First-principles data

Within MACE-MPA-0 (machine-learned potential), orthorhombic Ta2AlW6Ti3 [Imm2, orthorhombic] is found to have a volume of 16.4 Å³/atom.
hexagonal Sc2SbBi [P63/mmc, hexagonal] (+1.5% (0001) biaxial strain) was studied in LDA, where its DOS within ~0.2 eV of EF equals 0.242 states/eV per atom, its E_strained − E_unstrained equals 3.676 meV atom⁻¹ and its mean in-plane stress (negative in compression) equals 1.510 GPa.
rhombohedral CuAlSn2O6 [R3, rhombohedral] (P = 16 GPa) was studied in GGA-PBEsol, where its volume equals 10.1 Å³/atom.
tetragonal CaMgAu2Al [I-4m2, tetragonal] was studied in BEEF-vdW, where its DOS within ~0.2 eV of EF equals 0.503 states/eV per atom.